First-principles data

r2SCAN+rVV10 gives F2 adsorbed on Si(100)-(2×1), with one OH and one H on each dimer, and every OH on the same side of the row (coverage 0.85 per nm², reacted: split into 2 × F (on Si), 1 F-F bond opened) (remark: not checked against measurements) an energy change on reactive adsorption of the gas-phase molecule (negative if exothermic) of -8.18 eV.
one-shot HSE06 on r2SCAN+rVV10 orbitals and geometries predicts that a free-standing (112) film of 8 cation layers cut from tetragonal (P42/nmc) HfO2 (indexed on a 3.6 × 3.6 × 5.2 Å cell, 2×1 cell, bare) (remark: not checked against measurements) has a polymorph energy of the bulk from which the slab was cut, measured from the monoclinic (P21/c) bulk of 155.5 meV per cation.
HSE06 on r2SCAN+rVV10 geometries predicts that AlN (wurtzite), Sc content 50% of cation sites ((0001) film, -1% biaxial strain, one Al24Sc24N48 SQS, lowest-barrier unconstrained switching path found, 48 f.u.) has a calculated energy gap (at the transition state) of 3.3 eV.
RPBE on r2SCAN geometries gives Ru on Zr's site in amorphous Zr41Si11N48 (mean over sites) (remark: not checked against measurements; a learned potential made the glass; some hops don't start from their lowest state; some hops differ from the host atom's; sites were chosen for an easy hop of the host's atom) an Eb(solute–V_Zr), neighbouring pair, positive for attraction of -0.44 eV.
DFT-PBEsol predicts that the band of the C-H stretch of CH bonded to three C (4 modes per cell) at the reacting site before the step C-H* + SiMe3(NMe2) → C-SiMe3* + HNMe2 on diamond(111) with each topmost C atom bonded to one H atom (0.9 nm² per periodic cell) has a harmonic vibrational frequency (intensity-weighted average) of 2864 cm-1.
r2SCAN ΔSCF on r2SCAN+rVV10 geometries predicts that a Ga atom (in C2H6Ga; bonded to 2 C, and to 2 O of the surface) of reacted GaMe3 (split into C2H6Ga (on O) and CH3 (on Mo)) on Mo(110), with half a layer of O in threefold hollows (2×1) (coverage 0.89 per nm²) (remark: its lab check passed, but had no case like this; its calibration, in a metal, may not carry over; other products may be lower) has a Ga 2p3/2 binding energy (referenced to the Fermi level, calibrated to one measured line) of 1117.45 eV.
RPBE//rev-vdW-DF2 gives Rh(C2H4)2Cp adsorbed on Rh(211) (remark: the same calculation in rev-vdW-DF2 missed its lab check; some starts fell apart, so it may be short-lived) a formation energy (against Rh(C2H4)2Cp(g)) of -0.26 eV and a ΔEf (vs. Rh(s), CH4(g), H2(g)) of 11.09 eV.
r2SCAN on HSE06 geometries predicts that Pt_Si in beta-Si3N4 (charge +1, spin 1/2, about Cs symmetry, nucleus: Si with 4 N at 1.72 to 1.75 Å, 2.98 Å from the atom with the most spin, mean of 2 alike) (remark: the isotropic part lacks core polarization) has a Fermi-contact hyperfine coupling a for silicon-29 of -6.40 MHz and a ²⁹Si anisotropic hyperfine parameter b (with A∥ = a + 2b) of -0.82 MHz.
r2SCAN with HSE06 band edges + a polaron self-interaction correction gives interstitial Ti in ZnInGaO4 (R3m) (in the growth that favours it most, with chemical potentials relative to the elements of -3.92 eV for Ti) (remark: a lower state may be missing; not checked against measurements) a defect formation energy of the +3 charge state for EF at the valence band edge of -5.02 eV.
r2SCAN + T-matrix and Boltzmann transport gives As on O's site in α-Al2O3 (R-3c) (charge +5, As relaxed off the site, like an interstitial beside a vacancy, no free-carrier scattering, 1e20 defects/cm³) (remark: this method missed its lab check on dopants that give free carriers) an average inverse relaxation time for phonon-defect scattering at 2 THz (mass term only) of 0.39 ns⁻¹, an average inverse relaxation time for phonon-defect scattering at 3 THz (mass term only) of 2.7 ns⁻¹, an average inverse relaxation time for phonon-defect scattering at 4 THz (mass term only) of 14 ns⁻¹, an average inverse relaxation time for phonon-defect scattering at 6 THz (mass term only) of 130 ns⁻¹, an average inverse relaxation time for phonon-defect scattering at 8 THz (mass term only) of 70 ns⁻¹ and an average inverse relaxation time for phonon-defect scattering at 12 THz (mass term only) of 30 ns⁻¹.
binary-encounter-Bethe (BEB) theory on Hartree-Fock orbitals with an ωB97M-V threshold predicts that gaseous C2F5 (name: pentafluoroethyl radical) (remark: not checked against measurements) has a total electron ionization cross section at 12 eV of 0.0529 Å², a total electron ionization cross section at 15 eV of 0.163 Å², a total electron ionization cross section at 20 eV of 0.463 Å², a total electron ionization cross section at 30 eV of 2.40 Å², a total electron ionization cross section at 50 eV of 5.12 Å² and a total electron ionization cross section at 70 eV of 6.44 Å².
ωB97M-V//ωB97X-D3(BJ) predicts that gaseous TaCl4(OEt) (name: tetrachloro(ethoxo)tantalum) has a contribution of tantalum 5d atomic orbitals to the molecular orbital holding the excess electron in the relaxed anion of 69 %, a contribution of chlorine 3p atomic orbitals to the molecular orbital holding the excess electron in the relaxed anion of 24 %, a contribution from outside the free atoms' occupied shells to the extra electron's orbital in the optimised anion of 7 % and an rms radius of the anion orbital holding the extra electron after geometry relaxation of 1.7 Å.